Calculated properties

gaseous LaH(iPr)2, name: hydridodiisopropyllanthanum
functional: ωB97X-D3(BJ)
net atomic charge of lanthanum in the Hirshfeld scheme: 0.66 e
Hirshfeld charge of the lone H atom attached to the central La atom: -0.30 e
Hirshfeld charge on each isopropyl ligand: -0.18 e